DFT results

- calcium manganese bromide Ca2MnBr6 (C2/m), sheet, 1 layer thick: HSE06 IP 7.58 eV
- MoTe2 (molybdenum ditelluride) (P-6m2), sheet, number of layers: 2: OFR2 IP 4.87 eV [lab value: MoTe2 (P63/mmc): ionisation energy = 4.9 eV ((0001) face, photoemission)]
- (11-20) InAl3As2Sb2 surface (P3m1), slab thickness = 6.4 Å: optB88-vdW IP 5.26 eV
- calcium zinc oxide CaZnO2 (Pnma), (001) surface plane, slab thickness = 16.0 Å: HSE06 IP 6.95 eV